First-principles data

Task: estimate the MACE-MPA-0 (machine-learned potential) result for Hf2CSi (#166) (at 2 GPa).
Answer: atomic volume 15 Å³ per atom